Ti$_2$PTe [R3m, #160] by r²SCAN -> unscreened Drude ħω_p 3.84 eV, smallest eigenvalue of the unscreened plasma frequency tensor 3.78 eV, lowest plasmon frequency 19.11 eV, solar absorptivity of the opaque material 50 %, T$_{vis}$ of a 10 nm film 34 %, energy width ΔE of the hyperbolic window 0.00 eV
Sc$_8$Ni$_2$Ir [C2/m, #12] by r²SCAN -> unscreened Drude ħω_p 1.83 eV, smallest eigenvalue of the unscreened plasma frequency tensor 1.34 eV, lowest plasmon frequency 13.19 eV, solar absorptivity of the opaque material 49 %, T$_{vis}$ of a 10 nm film 28 %, energy width ΔE of the hyperbolic window 0.00 eV
HfNiPd [Amm2, #38] by r²SCAN -> unscreened Drude ħω_p 3.64 eV, smallest eigenvalue of the unscreened plasma frequency tensor 2.10 eV, lowest plasmon frequency 11.84 eV, solar absorptivity of the opaque material 47 %, T$_{vis}$ of a 10 nm film 24 %, energy width ΔE of the hyperbolic window 0.00 eV
Zr$_4$ReZn$_3$ [P4/mmm, #123] by r²SCAN -> unscreened Drude ħω_p 2.85 eV, smallest eigenvalue of the unscreened plasma frequency tensor 1.77 eV, lowest plasmon frequency 15.56 eV, solar absorptivity of the opaque material 47 %, T$_{vis}$ of a 10 nm film 20 %, energy width ΔE of the hyperbolic window 0.00 eV
La$_2$Mg$_5$Ag$_5$ [Pmmm, #47] by r²SCAN -> unscreened Drude ħω_p 3.95 eV, smallest eigenvalue of the unscreened plasma frequency tensor 3.58 eV, lowest plasmon frequency 9.21 eV, localised surface plasmon Q factor (−ε$_1$/ε$_2$) for 633 nm light 1.0, solar absorptivity of the opaque material 32 %, T$_{vis}$ of a 10 nm film 37 %
Hg [R$\bar{3}$m, #166] by r²SCAN -> unscreened Drude ħω_p 7.44 eV, smallest eigenvalue of the unscreened plasma frequency tensor 7.00 eV, lowest plasmon frequency 6.68 eV, interband transition threshold 0.83 eV, solar absorptivity of the opaque material 34 %, T$_{vis}$ of a 10 nm film 29 %
La2YHfAs4 [P2/m] by r2SCAN+rVV10 -> unscreened Drude ħω_p 3.66 eV, smallest eigenvalue of the unscreened plasma frequency tensor 3.59 eV, lowest plasmon frequency 0.96 eV, width of the transparency window above the plasmon 0.15 eV, solar absorptivity of the opaque material 62 %, T$_{vis}$ of a 10 nm film 37 %
Cu5Ge2 [R-3m] by r²SCAN -> unscreened Drude ħω_p 7.53 eV, smallest eigenvalue of the unscreened plasma frequency tensor 7.11 eV, lowest plasmon frequency 2.34 eV, width of the transparency window above the plasmon 0.00 eV, localised surface plasmon Q factor (−ε$_1$/ε$_2$) for 633 nm light 3.1, solar absorptivity of the opaque material 26 %
Ca$_4$IrGa$_{12}$ [Im$\bar{3}$m, #229] by r²SCAN -> unscreened Drude ħω_p 4.39 eV, lowest plasmon frequency 13.77 eV, localised surface plasmon Q factor (−ε$_1$/ε$_2$) for 633 nm light 0.56, solar absorptivity of the opaque material 29 %, T$_{vis}$ of a 10 nm film 22 %, absorptive part ε$_2$ of the interband dielectric function averaged from 800 to 2500 nm 58
ZrTi$_2$SnC [P4/mmm, #123] by r²SCAN -> unscreened Drude ħω_p 1.94 eV, lowest plasmon frequency 17.24 eV, solar absorptivity of the opaque material 49 %, T$_{vis}$ of a 10 nm film 23 %, absorptive part ε$_2$ of the interband dielectric function averaged from 800 to 2500 nm 31
LaMgCu [P-62m] by r²SCAN -> unscreened Drude ħω_p 3.23 eV, smallest eigenvalue of the unscreened plasma frequency tensor 2.95 eV, lowest plasmon frequency 11.07 eV, localised surface plasmon Q factor (−ε$_1$/ε$_2$) for 633 nm light 0.62, solar absorptivity of the opaque material 35 %, T$_{vis}$ of a 10 nm film 30 %
Ca$_2$Ir$_2$Ga$_3$Al [Cm, #8] by r²SCAN -> unscreened Drude ħω_p 4.74 eV, smallest eigenvalue of the unscreened plasma frequency tensor 2.62 eV, lowest plasmon frequency 14.61 eV, localised surface plasmon Q factor (−ε$_1$/ε$_2$) for 633 nm light 0.74, solar absorptivity of the opaque material 41 %, T$_{vis}$ of a 10 nm film 40 %
MnFeSb [F$\bar{4}$3m, #216] by r²SCAN -> unscreened Drude ħω_p 4.09 eV, lowest plasmon frequency 15.59 eV, solar absorptivity of the opaque material 54 %, T$_{vis}$ of a 10 nm film 34 %, absorptive part ε$_2$ of the interband dielectric function averaged from 800 to 2500 nm 13
La$_4$Sb$_2$PTe [P2/m, #10] by r2SCAN+rVV10 -> unscreened Drude ħω_p 3.09 eV, smallest eigenvalue of the unscreened plasma frequency tensor 3.01 eV, lowest plasmon frequency 0.89 eV, width of the transparency window above the plasmon 0.19 eV, solar absorptivity of the opaque material 65 %, T$_{vis}$ of a 10 nm film 44 %
HfPdSi [P$\bar{6}$2m, #189] by r²SCAN -> unscreened Drude ħω_p 1.61 eV, smallest eigenvalue of the unscreened plasma frequency tensor 1.35 eV, lowest plasmon frequency 17.71 eV, solar absorptivity of the opaque material 49 %, T$_{vis}$ of a 10 nm film 26 %, energy width ΔE of the hyperbolic window 0.00 eV
La4PdGa [C2/c] by r²SCAN -> unscreened Drude ħω_p 2.26 eV, smallest eigenvalue of the unscreened plasma frequency tensor 2.13 eV, lowest plasmon frequency 10.78 eV, localised surface plasmon Q factor (−ε$_1$/ε$_2$) for 633 nm light 0.38, solar absorptivity of the opaque material 35 %, T$_{vis}$ of a 10 nm film 22 %